With r2SCAN+U, we obtain for Ca3Co2O5 in Amm2, No. 38 a max. atomic moment of 2.43 μB, a volume magnetization μ0M of 0.00 T and an energetic preference for ferromagnetism over the lowest-lying alternative ordering of -19 meV per magnetic atom.
Calculations on ZnPdV2O6 in C2/m, No. 12 with r2SCAN+U (remark: the magnetic order is undecided) yield a max. atomic moment of 0.51 μB, a volume magnetization μ0M of 0.04 T, a spin polarization ratio at the Fermi energy (absolute value) of 73 % and an energetic preference for ferromagnetism over the lowest-lying alternative ordering of 0.0 meV per magnetic atom.
Calculations on Fe2Pd3Pt3 in R-3m with r²SCAN yield a max. atomic moment of 3.56 μB, a volume magnetization μ0M of 0.93 T, a spin polarization ratio at the Fermi energy (absolute value) of 32 % and an energetic preference for ferromagnetism over the lowest-lying alternative ordering of 24 meV per magnetic atom.
Calculations on MgMnSiO4 olivine with r2SCAN+U+rVV10 yield a max. atomic moment of 4.23 μB, a volume magnetization μ0M of 0.00 T and an energetic preference for ferromagnetism over the lowest-lying alternative ordering of -15 meV per magnetic atom.